Simulation summary

[DFT-HSE06] Cu₄CdZnSn₂S₈ (space group P4̄2m, tetragonal): formation energy from the elements = -0.6 eV per atom
[DFT-r2SCAN] ScRh₃Si₂ (space group P6/mmm, hexagonal): formation energy from the elements = -0.9 eV per atom
[DFT-r2SCAN] NaBaYF₆ (space group P3, trigonal): formation energy from the elements = -4.0 eV per atom
[DFT-r2SCAN] Fe₂Ni₅Ga (space group Cmmm, orthorhombic): formation energy from the elements = -0.2 eV per atom
[DFT-r2SCAN] Hf₅CN₄ (space group R3̄m, rhombohedral): formation energy from the elements = -1.8 eV per atom
[r2SCAN+rVV10] ZrSnTe₃ (space group Pnma, orthorhombic): formation energy from the elements = -0.7 eV per atom
[DFT-r2SCAN] Y5Sb4Te (space group Immm): formation energy from the elements = -1.5 eV per atom
[r2SCAN+rVV10] Ti₄Cd₂N (space group Fd3̄m, cubic): formation energy from the elements = -0.4 eV per atom
[r2SCAN+rVV10] TlScZrSe₅ (space group Cmcm, orthorhombic): formation energy from the elements = -1.3 eV per atom
[DFT-r2SCAN] Ag₈Zn₄In (space group P4̄3m, cubic): formation energy from the elements = 0.0 eV per atom
[r2SCANh] KInTe₂ (space group I4/mcm, tetragonal): formation energy from the elements = -0.9 eV per atom
[DFT-HSE06] YCuW₂O₈ (space group P2/c, monoclinic), no spin: formation energy from the elements = -2.3 eV per atom